First-principles data

Y$_7$In$_2$Se$_3$ in C2/m, #12 | SevenNet-l3i5 (machine-learned potential) (remark: doubtful: the cell and its end members may not have kept one structure) | ΔH$_{mix}$ relative to In$_3$Se (R$\bar{3}$m) and Y$_3$Se (R$\bar{3}$m): -256.8 meV/atom